Calculated properties

DD-r²SCAN run on alpha-Al2O3 (#167), Si_{Al}-Zn_{Al}, most stable geometry for each charge state (remark: the pair may not be bound; not checked against measurements) finished: P_min (q = -2, EF at VBM), lowest principal value of the elastic dipole tensor Pij (P > 0 for expansion) = 9.2 eV, median eigenvalue of Pij for q = -2 and EF = Ev (positive = lattice expansion) = 32.4 eV, most positive principal value of the elastic dipole tensor for charge state -2, Fermi level pinned at the VBM (positive for an expansive defect) = 36.0 eV
r²SCAN+rVV10 run on GeSe2 (amorphous), one H2O molecule, bottleneck geometry for a single cell: centre to nearest atom of the empty glass 2.47 Å, shortest guest–glass separation H···Se 2.38 Å (remark: not checked against measurements; a learned potential made the glass; bonds of the glass change; a lower path may be missing; the top is approximate, as no saddle converged) finished: permeation activation energy EP (maximum along the most favorable pathway through the glass, measured from the free gas) = 0.11 eV, diffusion activation energy ED (maximum along the most favourable pathway through the glass, measured from the most stable site) = 0.62 eV, ZPE correction to the permeation barrier = 0.06 eV
r²SCAN+rVV10 on r²SCAN geometries run on an extra Ni atom in amorphous Si2N2O, charge +1, Fermi level at mid-gap, mean over cells' lowest sites (remark: not checked against measurements; a learned potential made the glass; the guest binds to a flaw of the glass in some cells) finished: solution energy with respect to elemental bulk Ni = 2.01 eV, incorporation energy relative to an isolated Ni atom = -2.83 eV
transition-state theory on r²SCAN+rVV10 run on isolated Cu adatom on monolayer WSe2 under 3% biaxial tensile strain (remark: this method missed its lab check on barriers) finished: adatom hop rate per path along the easy diffusion direction at 25 °C = 4.8e+07 s⁻¹, adatom hop rate per path along the easy diffusion direction at 100 °C = 4.9e+08 s⁻¹, adatom hop rate per path along the easy diffusion direction at 250 °C = 6.9e+09 s⁻¹, adatom hop rate per path along the easy diffusion direction at 400 °C = 3e+10 s⁻¹
r²SCAN-D4/SMD//B3LYP-D4 with no outer waters run on binding of C3H2O4²⁻ to [Pd(C3H2O4)(H2O)2] in water to give [Pd(C3H2O4)2]²⁻ and 2 H2O, ligand, in any protonation state: malonate (remark: the same calculation in ωB97M-V/SMD missed its lab check; the method's mean absolute error on like measurements is 10.1 log units) finished: log10 of the stability constant at 25 °C = 17.5
r²SCAN+rVV10 run on a-SiCN:H with 21 at.% H (modeled as Si46N32C26H28), one Ne atom, at one cell's bottleneck, in a ring of 10 Si, 7 C and 3 N atoms, centred 1.83 Å from the nearest atom of the undisturbed glass, closest contact Ne to H 1.97 Å, at the transition state (remark: the glass is a bond-switching model) finished: neon partial charge from Bader analysis = -0.04 e, maximum host-atom displacement = 0.15 Å, glass deformation energy E_def = 0.07 eV
HSE06 ΔSCF on r²SCAN geometries run on In-Ga-Zn oxide (amorphous, 1:3:6 metal atomic ratio), O atom (neighbours Ga at 1.89 Å (which has 4 O), Zn at 2.00 Å (4 O), In at 2.15 Å (5 O), Zn at 2.16 Å (3 O); 2.4 Å from the defect) at an O vacancy (charge 0; the missing O was bonded to 1 Ga and 3 Zn; nearest metals Zn at 1.5 Å, Ga at 2.2 Å, Zn at 2.4 Å, Zn at 2.6 Å and Ga at 3.1 Å) (remark: not checked against measurements; a learned potential made the glass; it may ionize in a larger cell) finished: O 1s core-level binding energy shift relative to the O average in the defect-free film = 0.05 eV
harmonic transition-state theory on optB88-vdW//rev-vdW-DF2 run on reaction (CH3)3CNH2* → CH3C(CH2)(CH3)NH2* + H* on Ru(0001) precovered with 2.9 TMM per nm², 1.02 nm² cell, tmm: trimethylenemethane (remark: the same calculation in rev-vdW-DF2 missed its lab check on clean surfaces' barriers; may be too fast, as any rise to the separated fragments isn't counted) finished: log10 of the forward rate constant in s⁻¹ at 200 °C = -1.1, log10 of the forward rate constant in s⁻¹ at 300 °C = 0.9, log10 of the forward rate constant in s⁻¹ at 400 °C = 2.2, log10(reaction probability per collision from the gas) at 300 °C, site blocking by the layer ignored = -11.1
optB88-vdW on rev-vdW-DF2 geometries run on bare Co(0001) surface, ordered monolayer of the carboxylic acid C12H25NO2 (R-COOH → RCOO* + ½ H2, R = 11-aminoundecyl), surface density 5.44 molecules per nm², 2 in each cell (remark: not checked against measurements) finished: reaction energy per molecule relative to the uncoated surface and gas-phase molecules (negative = favorable) = -2.50 eV
r2SCAN run on diamond cubic Si (Fd-3m), C on Si's site next to interstitial Cr, net spin 5 μB at charge +1 and 4 μB at charge 0, in a metastable form at charge 0 (remark: the pair isn't bound at some charges; such values missed their lab check) finished: reorganization energy in charge state +1, from the optimized geometry of charge state 0 = 0.10 eV, Huang–Rhys factor in charge state +1, starting from the geometry of charge state 0 = 3.9, effective phonon frequency ħΩ for charge state +1 in the +1/0 configuration coordinate diagram = 25 meV, reorganization energy in charge state 0, from the optimized geometry of charge state +1 = 0.08 eV, Huang–Rhys factor in charge state 0, starting from the geometry of charge state +1 = 3.2, effective phonon frequency ħΩ for charge state 0 in the +1/0 configuration coordinate diagram = 25 meV
BEEF-vdW on rescaled rev-vdW-DF2 geometries run on S adatom on the Al-terminated NiAl(100) surface, S at 1.5 at./nm², strongest binding site (remark: the same calculation in rev-vdW-DF2 missed its lab check on pure metals; the clean slab may be magnetic) finished: ΔE_ads for H2S(g) + * → S* + H2(g) (negative if exothermic) = -2.18 eV
HSE06+rVV10 on r²SCAN+rVV10 geometries run on one silver atom on an unsupported, defect-free monolayer of InSe (remark: not checked against measurements) finished: energy barrier for passing through the monolayer from its lowest-energy site = 0.89 eV
HISS run on Si vacancy near the SiO2/4H-SiC(1-100) interface, 4H-SiC region, 2.8 Å from interface no. 1, 4 C in the site's first coordination shell (remark: one site in one model; a metastable level in HSE06; the defect moves or rebonds away from this site; the same calculation in HSE06 missed its lab check) finished: trap energy ET − EV for the +1/0 transition, with EV of 4H-SiC = 2.38 eV, trap energy ET − EV for the 0/-1 transition, with EV of 4H-SiC = 1.85 eV
r²SCAN+rVV10 on rev-vdW-DF2 geometries run on bare Au(111), ordered monolayer of the phosphonic acid C11H25O3P (R-PO(OH)2 → RPO3H* + ½ H2, R = undecyl), 4.58 molecules per nm², 1 per cell (remark: not checked against measurements; without the herringbone reconstruction) finished: reaction energy per molecule relative to the uncoated surface and gas-phase molecules (negative = favorable) = -1.46 eV, substrate work function before coating = 5.25 eV
a mean-field microkinetic model on r²SCAN+rVV10//rev-vdW-DF2 (worse than guessing on published processes) run on thermal ALD of nickel on Ni(111) from (η3-allyl)(η5-cyclopentadienyl)nickel, then H2O, doses: 10 Pa for 2 s then 100 Pa for 10 s, with 5 s purges (remark: this model missed its lab check; the model has no sink for the precursor's carbon, so any that stays limits growth; self-limited growth, with solid NiO favoured) finished: net Ni gain per ALD cycle at a substrate temperature of 300 °C = 2.2 atoms/nm²
r²SCAN+rVV10 run on La-doped polar orthorhombic Hf0.5Zr0.5O2 (Pca2₁) with La on 12.5% of cation sites and charge-compensating vacancies on 3.12% of O sites, lattice-matched to the polar phase's (001) plane under +2% biaxial strain, own minimum-energy orientation, cation disorder from a single Hf14Zr14La4O62 SQS (remark: not checked against measurements; the best-oriented polar phase is strongly distorted) finished: min(apc, bpc, cpc) = 5.061 Å, median of the three pseudocubic lattice parameters = 5.214 Å, longest edge of the pseudocubic cell = 5.393 Å
RPBE at r²SCAN's lattice run on monoclinic HfO2 (#14), Si_{Hf}-W_{Hf}, charge state 0, C1 symmetry finished: ⟨d(Si–O)⟩ over 3 O neighbors of the defect Si = 1.692 Å
DD-PBE0 on HSE06 geometries run on sinoite (Si2N2O), P_{Si}-P_{Si}, charge -1, spin 1/2, about C1 symmetry, nucleus: Si with 1 O at 1.63 Å and 3 N at 1.70 to 1.74 Å, 3.8 Å from the atom with the most spin (remark: this charge is never the stable one) finished: net spin within the atom's Voronoi cell = 0.001 electrons
RPBE on rescaled r²SCAN geometries run on CuAl2 (I4/mcm), free-standing 1.1 nm thick (100) film, 11 atomic layers, both faces Al-terminated and cut 1.09 Å above the next Al layer, with 3.5 F atoms/nm² adsorbed in an ordered layer on the top face, 300 K, current along [001] (remark: not checked against measurements; partly reconstructed from the ideal cut) finished: ballistic conductance per unit width at E − EF = -0.2 eV = 12.6 G₀/nm, ballistic conductance per unit width at E − EF = -0.1 eV = 12.9 G₀/nm, ballistic conductance per unit width at E − EF = +0.1 eV = 11.5 G₀/nm, ballistic conductance per unit width at E − EF = +0.2 eV = 10.9 G₀/nm
ωB97M-V//ωB97X-D3(BJ) run on gas-phase ligand exchange MoOCl4 + CH3C(O)OH → MoO(CH3C(O)O)Cl3 + HCl (remark: this method missed its lab check on transition metals' reaction enthalpies) finished: ΔH of reaction at 298 K = -15.2 kJ mol⁻¹, ΔG_rxn (100 °C, 1 bar) = -5.8 kJ mol⁻¹, ΔG_rxn (200 °C, 1 bar) = -3.1 kJ mol⁻¹, ΔG_rxn (300 °C, 1 bar) = -0.6 kJ mol⁻¹, ΔG_rxn (400 °C, 1 bar) = 1.8 kJ mol⁻¹
HISS + transition-state theory with r²SCAN prefactors run on H_i defect in amorphous In-Al-Zn oxide, cation ratio In:Al:Zn = 3:1:2, 154-atom supercell, sample 3 (remark: a learned potential made the glass; the activation energy is too high, to judge by measurements on In-Ga-Zn oxides) finished: activation energy of the defect's diffusivity at charge +1, 100 to 400 °C = 1.61 eV, log10 D0 (cm²/s), q = +1, 100–400 °C = -0.3
r²SCAN+rVV10 run on α-AlF3(01-12) with one added AlF3 unit, ligand transfer F* + Ga(NMe2)3 → NMe2* + GaF(NMe2)2, which hands NMe2 to the added Al atom (originally bonded to 5 F), 1.92 nm² cell finished: zero-point correction to the adsorption energy before reaction = -0.02 eV
PBEsol run on Ni-site Mg at the (011) twin boundary in NiSi (MnP structure type), area per solute atom of 0.66 nm² (remark: not checked against measurements) finished: Rice-Wang strengthening energy per solute atom (positive = strengthening, negative = embrittling), solute in its most stable site on either fracture surface = -1.63 eV
LAK on r²SCAN geometries run on zinc-blende SiC (3C, F-43m) containing 7.6×10²⁰ Mg atoms/cm³ in place of 1.56% of the Si atoms, periodic dopants in the neutral charge state, lattice vectors of the r2SCAN-relaxed undoped host, spin-orbit effects omitted (remark: not checked against measurements; the valence band edge is ill-defined) finished: change in energy with doping of the lowest level split from the top of the valence band, for majority spin = -0.224 eV, share of the majority-spin VBM spectral weight carried by the lowest split level = 27 %, majority-spin VB edge shift (doped − undoped), second-lowest split level = 0.085 eV, spectral weight of the second-lowest majority-spin level derived from the valence-band edge = 71 %
r2SCAN run on additional O atom in a-Ti42C17N41, averaged over supercells, most stable site in each (remark: a most stable site has a host atom moved to another place, and a lower one may have been missed; a learned potential made the glass) finished: r_min from O to the host = 1.87 Å, coordination number of O = 3.3
HSE06 run on cubic Y2O3 (#206), F_{O}-V_{Y}, charge -1, spin 1/2, on the Y site with 6 O at a mean 2.28 Å, about C1 symmetry, nucleus: O with 4 Y at 2.26 to 2.32 Å, 2.79 Å from the atom with the most spin (remark: this charge is never the stable one) finished: Np↑ − Np↓ in the atom's PAW sphere = 0.038 electrons
transition-state theory on HSE06-D3(BJ)//r²SCAN+rVV10 run on α-cristobalite SiO2(101) with 4.9 single silanols per nm², etch step (*NH)SiF2(CH3) + HF(g) + NH3(g) → *NH2 + NH3(g) + SiF3(CH3)(g) (HF breaking the last Si-N back bond, with NH3 as the proton's relay), 1.63 nm² cell (remark: r2SCAN+rVV10 missed its lab check on barriers; a lower path may exist; a proton is already shared or passed in the adsorbed state; the products lie above the transition state) finished: log₁₀[k(25 °C)/s⁻¹] for reaction from the adsorbed complex = 3.7, log₁₀[k(250 °C)/s⁻¹] for reaction from the adsorbed complex = 8.0, log₁₀[k(600 °C)/s⁻¹] for reaction from the adsorbed complex = 10.2
r²SCAN on HSE06 geometries run on ZrSiO4 (I41/amd), F on O's site next to interstitial H, charge +1, spin 1/2, about C1 symmetry, nucleus: O with 1 Si at 1.61 Å and 2 Zr at 2.21 to 2.23 Å, 2.21 Å from the atom with the most spin (remark: this charge is never the stable one) finished: net spin within the atom's Voronoi cell = 0.031 electrons
PBEsol run on cubic Pt (#225), crystal surface cut parallel to the (11 -1 1) plane, off-cut from (100), not reconstructed (remark: not checked against measurements) finished: γ_surf = 2.24 J/m^2
DD-RSH-CAM run on GaAl3P4 (P-43m), Pd on Al's site, an ordered alloy (remark: less sure for a partly filled d or f shell) finished: ε(1+/0) − Ev = 0.52 eV, Ec − ε(1+/0) = 1.94 eV, ε(0/1−) − Ev = 1.14 eV, Ec − ε(0/1−) = 1.33 eV, ε(1−/2−) − Ev = 1.96 eV, Ec − ε(1−/2−) = 0.50 eV
RPBE//rev-vdW-DF2 run on elementary step Si2Cl6* → SiCl2SiCl3* + Cl* on the Si-terminated (110) surface of Mo3Si at a preadsorbed Si coverage of 8.9 nm⁻², supercell area of 1.35 nm² (remark: the saddle is mainly another motion than the bond's breaking; it binds differently on the clean surface; the clean surface's value is doubtful) finished: ΔEa,app (covered − clean), with gas-phase reference states = 0.17 eV
rev-vdW-DF2 run on NH3 adsorbed on Ir(100), supercell area of 1.19 nm² (remark: at best metastable in rev-vdW-DF2; a forced packing, past saturation) finished: work function at a coverage of 8.4 per nm² = 2.43 eV, average Bader charge per adsorbate at a coverage of 8.4 nm⁻² = 0.00 e